Formula, Symmetry, System, Theory, Result
RaCd₂P₂, No. 139, "neutral interstitial Cd, 25-atom cell, μi = μi(pure element)", DFT-PBEsol, formation energy 3.82 eV
BeZnCuGaSe4, I-4, -, DFT (LDA), mean electron effective mass 0.10 electron masses
Ti₅Cu, No. 65, "(100) facet, 4.0 Å thin film", DFT-HSE06, density of states within about 0.2 eV of the Fermi level 0.715 states/eV per atom
MgHgSe2, P21/m, "Cd substituting for Hg, 1 in 8", DFT-HSE06, substitution energy -0.63 eV